Calculated properties

At the DFT (PBE) level, AuIn in P4/mmm shows a lattice constant a of 3.776 Å, a lattice constant c of 2.977 Å, a density of 12.20 g/cm³, a mean distance to the nearest neighbour of 2.977 Å and a shortest distance between two atoms of 2.977 Å.